Within MACE-MPA-0+D3(BJ) (machine-learned potential), ordered Mg0.25Zn0.25Cd0.5Se [Pm, monoclinic] (superlattice with 1/1 periodicity) is found to have a mean atomic volume of 26.6 Å3/atom.

Within EAM (force field), FeCoPt4Ni2 [Pmmm, orthorhombic] (superlattice with 2/2 periodicity) is found to have a mean atomic volume of 12.7 Å3/atom.

CsSnClBr2 [P4/mmm, tetragonal] was studied in DFT-PBE, where its hole eff. mass (directional harmonic avg.) equals 0.081 m_0.

ordered Ba0.5Sr0.5Hf0.5Zr0.5O3 [P4mm, tetragonal] (superlattice with 1/1 periodicity) was studied in PET-OMat-S (machine-learned potential), where its mean atomic volume equals 14.7 Å3/atom.

ordered GaAs0.5P0.5 [P-4m2, tetragonal] (superlattice with 3/3 periodicity) was studied in DFT-PBEsol, where its calculated energy band gap equals 0.92 eV. Experiment gives GaAs0.5P0.5 (alloy, F-43m) a band gap of 2.05 eV.

SnPbCSi [Pmm2, orthorhombic] (superlattice with 3/3 periodicity) was studied in DFT-r2SCAN, where its ρ equals 6.700 g/cm³, its mean nearest-neighbour distance equals 2.377 angstrom, its unit-cell parameter a equals 3.997 angstrom, its lattice constant b equals 11.93 angstrom, its lattice parameter c equals 5.709 angstrom and its Sn–neighbour distance averaged over the 4 closest atoms equals 2.420 angstrom.

BaSrCuO2Br [R3m, rhombohedral] (superlattice with 1/1 periodicity) was studied in DFT (LDA) (remark: doubtful), where its hole eff. mass (directional harmonic avg.) equals 6.781 m_0.

Mg3AsP [P3m1, trigonal] (superlattice with 1/1 periodicity) was studied in GW (G0W0 from PBEsol), where its calculated energy band gap equals 1.52 eV.

Within revPBE, MnFeNi2Ge2 [P-6m2] (2 + 2 superlattice) is found to have a magnetic moment per atom of 0.95 Bohr magnetons per atom.

ordered GaP0.5Sb0.25As0.25 [Cm, monoclinic] (superlattice with 1/1 periodicity) was studied in PET-OMAD-S (machine-learned potential), where its K_0 equals 65 GPa.

PtPdTe2S2 [Pm, monoclinic] was studied in DFT (LDA), where its density of electronic states g(E) within roughly 0.4 eV on either side of the Fermi level equals 0.353 states/eV per atom.

HfWC [P3m1, trigonal] was studied in DFT-PBE (remark: doubtful: it includes the strain energy of another functional's geometry), where its formation energy equals -0.43 eV atom⁻¹.